Simulation summary

We ran r2SCAN+rVV10 shifted to the HSE06 gap on Cs3Ca2PuCl9 [P-3m1] and found that its theoretical onset above band gap is 0.06 eV, its onset of direct absorption at 10 per μm is 7.50 eV, its direct absorption at 589 nm is 4.6 per μm and its efficiency of an ideal solar cell 0.5 μm thick by direct absorption is 26.2 %.
When Ba₃AgUS₆ [R3̄c] is calculated with r2SCAN+rVV10 shifted to the HSE06 gap, the theoretical onset above band gap is 0.26 eV, the onset of direct absorption at 10 per μm is 2.97 eV, the direct absorption at 589 nm is 0.00 per μm and the efficiency of an ideal solar cell 0.5 μm thick by direct absorption is 9.3 %.
When SrMn₆O₁₁ [Cmc2₁] is calculated with r2SCAN+U shifted to the HSE06 gap, the theoretical onset above band gap is 0.03 eV, the onset of direct absorption at 10 per μm is 2.03 eV, the direct absorption at 589 nm is 19 per μm and the efficiency of an ideal solar cell 0.5 μm thick by direct absorption is 28.9 %.
When K2Cu2ThTe4 [C2/m] is calculated with r2SCAN+rVV10 shifted to the HSE06 gap, the theoretical onset above band gap is 0.67 eV, the onset of direct absorption at 10 per μm is 2.53 eV, the direct absorption at 589 nm is 2.7 per μm and the efficiency of an ideal solar cell 0.5 μm thick by direct absorption is 15.8 %.